Calculated properties

Crystal	Symmetry	Case	Functional	Remark	Result
HfSiO4	I41/amd	Ga on Si's site	DD-RSH-CAM	this charge state isn't settled	nearest-neighbour Ga–O distance, charge state -3 1.80 Å; off-center displacement of Ga (charge state -3) 0.93 Å
HfZrO4	Cmmm	Ga_Hf	HSE	this charge state isn't settled	nearest-neighbour Ga–O distance, charge state -3 2.28 Å; off-center displacement of Ga (charge state -3) 0.00 Å
alpha-quartz GeO2	-	Ga_Ge	HSE	-	nearest-neighbour Ga–O distance, charge state +3 1.76 Å; off-center displacement of Ga (charge state +3) 2.04 Å; nearest-neighbour Ga–O distance, charge state 0 1.78 Å; off-center displacement of Ga (charge state 0) 0.28 Å; nearest-neighbour Ga–O distance, charge state -1 1.82 Å; off-center displacement of Ga (charge state -1) 0.06 Å
t-ZrO2	-	Ga_Zr	HSE	-	nearest-neighbour Ga–O distance, charge state +1 1.86 Å; off-center displacement of Ga (charge state +1) 0.45 Å; nearest-neighbour Ga–O distance, charge state -1 1.90 Å; off-center displacement of Ga (charge state -1) 0.00 Å; nearest-neighbour Ga–O distance, charge state -3 2.38 Å; off-center displacement of Ga (charge state -3) 0.00 Å